DFT results

According to HSEsol+SOC, LiThNS [R-3m] (on the lattice of LiThNSe) has a calculated smallest direct gap of 2.821 eV.